DFT results

Formula	Symmetry	System	Functional	Remark	Average nearest-neighbor outward relaxation at the defect site [Å]	max. displacement of host atoms [Å]
CdHg5SeTe5	P1	neutral Te vacancy (site 5 of 5), 24-atom cell	PBEsol	-	-0.562	3.668
BiPd14Pt	Amm2, No. 38	neutral Pt-on-Pd antisite (Pt_Pd) (site 2 of 7), supercell of 32 atoms	r2SCAN	-	-0.002	0.010
Pb2CdSnS4	Pmm2	neutral S vacancy (site 2 of 4), 32-atom cell	r2SCAN	-	-0.048	0.437
ordered Si0.5Ge0.5	Amm2, No. 38	neutral Ge-site vacancy (V_Ge) (next to 1 Ge and 3 Si), biaxially strained by +1.5% in the (10-10) plane, cell of 32 atoms	PBEsol	doubtful: the cell, or its vacuum, may be too small for this result	0.451	0.765